First-principles data

IrGaO$_{4}$ (I4$_{1}$md) by DFT (r2SCAN) => bulk over shear modulus 2.28, longitudinal sound speed 6.61 km/s, transverse sound speed 3.48 km/s, mean sound speed 3.89 km/s, Debye temperature 532 K, minimum lattice thermal conductivity 1.6 W/(m K)